Computed values

SnO2 in P6_222, No. 180 | PBE0@PBE | calculated band gap Eg 4.19 eV; vs measured: SnO2 (P42/mnm): band gap = 3.64 eV
ordered In0.5Ga0.5Se0.5S0.5 in P3m1, No. 156 | r2SCAN+D4 | calculated band gap Eg 1.01 eV
Co3GaSnS2 in R-3m, No. 166 | MS2 | calculated band gap Eg 0.16 eV
W6CdSnSe6 in P-6 | HSE03 | calculated band gap Eg 0.00 eV
SnWS4 in Imma, No. 74, +0.5% biaxial strain in the (001) plane | DFT (PBE) | calculated band gap Eg 0.00 eV
tetragonal SrSnO3 in I4/mcm, No. 140, +1.5% biaxial strain in the (100) plane | DFT (r2SCAN) | calculated band gap Eg 2.30 eV; vs measured: unstrained SrSnO3 (Pnma): band gap = 4.0 eV (approximate value)
PbSiO4 in I41md | DFT (PBE) | calculated band gap Eg 0.40 eV
ordered TiCl1.5Br1.5, atomically thin sheet, +0.5% biaxial strain in its plane | DFT (PBEsol) (remark: doubtful: the gap is so narrow that the bands may be crossed or inverted) | calculated band gap Eg 0.02 eV
ScPdSn in F-43m, No. 216 | DFT (r2SCAN) | calculated band gap Eg 0.00 eV
Re2WTiTe8 in Pm, No. 6, at 1.5 GPa | PBE+D3(BJ) | calculated band gap Eg 0.00 eV
InV2CoH6 in Amm2, No. 38 | r2SCAN+rVV10 | calculated band gap Eg 0.00 eV
Ag4AsH in R-3m, on the lattice of Ag4AsF | DFT (PBEsol) | calculated band gap Eg 0.00 eV
Li2Al in Cmcm | DFT-LDA | calculated band gap Eg 0.00 eV
B2NP in Ima2, No. 46 | HSE06@PBE | calculated band gap Eg 1.18 eV
SnS in Pnma, No. 62, -2.4% biaxial strain in the (010) plane | hybrid DFT (HSE06) | calculated band gap Eg 1.09 eV; vs measured: unstrained SnS (orthorhombic, Pnma): band gap = 1.1 eV (approximate)
Mg2TiGeO6 in R3, No. 146, on the lattice of Mg2SnGeO6 | B3LYP+D3(BJ) | calculated band gap Eg 4.89 eV